Calculations on Ag₂SrGeS₄ (I222) with r2SCAN+rVV10 yield a bulk elastic modulus of 53 GPa. With r²SCAN, we obtain for ZrSm₂S₅ (Pnma) a bulk elastic modulus of 88 GPa. Calculations on OsPd₂Te₆ (P3̄1m) with r2SCAN+rVV10 yield a bulk elastic modulus of 64 GPa. With r2SCAN+rVV10, we obtain for AuIn11Si12Se36 (C2) a bulk elastic modulus of 32 GPa. Calculations on Bi₃O₄Cl (P2/c) with r2SCAN+rVV10 yield a bulk elastic modulus of 42 GPa. With r2SCAN+rVV10, we obtain for Cu₃Ag₃Cs₂Ge₈Si₆S₂₄ (P2) a bulk elastic modulus of 41 GPa. Calculations on SnK₂Te₅ (I4/mcm) with r2SCAN+rVV10 yield a bulk elastic modulus of 21 GPa. With GGA-PBEsol, we obtain for ZnTeO₄ (P4/m) a bulk elastic modulus of 78 GPa. With r²SCAN, we obtain for ordered W₀.₅Mo₀.₅Pt₂ (Pmmm) a bulk elastic modulus of 306 GPa. Calculations on AcSBr (Pnma) with r2SCAN+rVV10 yield a bulk elastic modulus of 56 GPa. With r²SCAN, we obtain for PbSi₃₁ (I4̄3m) a bulk elastic modulus of 93 GPa. Calculations on Sn₈AuNi (C222) with r²SCAN yield a bulk elastic modulus of 61 GPa.